Calculated properties

Na6CdGe2 (C2/m), (010) facet, 10.4 Å thick film by vdW-DF-cx (remark: doubtful) => work function 2.58 eV
Cu3Sn (P63/mmc), Ta substituting for Sn, 1 in 6 by r2SCAN => average DOS within approximately ±0.4 eV of the Fermi level 0.304 states/eV per atom
SrCaSb (I4/mmm), (100) facet, 4.8 Å thick film by r2SCAN => valence band maximum below the vacuum level 2.56 eV
Bi3InSb2Te9 (Cm) by SevenNet-0+D3(BJ) (machine-learned potential) => Hill shear modulus 12.05 GPa, aggregate Young's modulus Y (VRH) 32.93 GPa, Poisson's ratio (Voigt–Reuss–Hill average) 0.366
Ca3YPt4 (I4/mmm) by r2SCAN => a-axis length 4.900 angstrom, c 13.92 angstrom
RuRh3Al4 (Pmmm), neutral vacancy on the aluminum sublattice (next to 6 Al, 6 Rh and 2 Ru), 32-atom simulation cell, with respect to the elemental phases by PBEsol => energy of formation 4.03 eV
Nb2RhAl3 (P63/mmc), (10-10) surface, 13.5 Å film by PET-OMat-S (machine-learned potential) => surface formation energy 1.81 J m⁻²
VWGe4 (C2/m), (110) facet, 6.1 Å thick film by r2SCAN => work function 4.78 eV
Tl2Cu2GeTe4 (Fmm2), (110) facet, 4.1 Å thick film by PBEsol => valence band maximum below the vacuum level 4.92 eV
Li2PdSb (F-43m), neutral Li vacancy (next to 4 Li and 4 Pd), 32-atom cell, from the pure elements by mBEEF (remark: doubtful: it includes the strain energy of another functional's geometry) => energy of formation 1.60 eV
Ba4PtPdBr2 (P2/m), neutral vacancy on the barium sublattice (next to 3 Br, 1 Pd and 2 Pt), 32-atom host supercell by r2SCAN => average DOS within approximately ±0.4 eV of the Fermi level 0.509 states/eV per atom
NbRh2Cu (P4/mmm), Ni substituting for Cu, 1 in 8 by r2SCAN => substitution energy -0.28 eV
B8 barium oxide, (10-10) facet, 13.0 Å thick film by HISS => valence band maximum below the vacuum level 2.78 eV [expt.: BaO (Fm-3m): ionisation energy 5 eV (photoemission threshold)]
MgRuIrSn (F-43m), (110) facet, 8.9 Å thick film by HSE06 => average DOS within approximately ±0.2 eV of the Fermi level 0.321 states/eV per atom
Ba8Ca (I4/mmm), (110) facet, 9.0 Å thick film by r2SCAN+SOC => average DOS within approximately ±0.2 eV of the Fermi level 1.500 states/eV per atom
SbAsP6 (R3) by PET-OMat-S (machine-learned potential) => V/N 21.8 A^3/atom